Computed values

## clean Si(100)-p(2×2) surface with asymmetric dimers, surface Si atom (bonded to H and 3 Si; 0.3 Å below the adsorbate-free surface's top heavy atom) beside reacted trisilylamine (split into H8NSi3 (on Si) and H (on Si)), coverage 0.85 per nm²
r2SCAN ΔSCF on r2SCAN+rVV10 geometries results
remark: its lab check passed, but had no case like this; other products may be lower
Si 2p3/2 core ionization energy (relative to the vacuum level of the surface with no adsorbate, calibrated using one experimental peak): 104.37 eV
silicon 2p3/2 core-electron binding energy shift (ΔCEBE) from the same level in the substrate: 0.12 eV
initial-state component of the Si 2p3/2 binding energy shift with respect to the substrate line: -0.10 eV
Si 2p3/2 final-state shift vs. the substrate line: 0.22 eV